PBEsol on HSE06 geometries predicts that the model's 32 P atoms bonded to two Ga and two In in the In0.5Ga0.5P in a stack of coherently strained In0.5Ga0.5P on GaAs(001) (remark: atoms' shifts narrowly missed their lab check; one small model of the interface; the alloy is an ordered stand-in) has a mean initial-state P 2p binding energy shift relative to the average in the In0.5Ga0.5P interior of 0.00 eV, a minimum phosphorus 2p binding energy shift excluding final-state effects, measured from the average line inside the In0.5Ga0.5P of 0.00 eV and a highest initial-state contribution to the P 2p XPS shift from the mean line inside the In0.5Ga0.5P of 0.00 eV.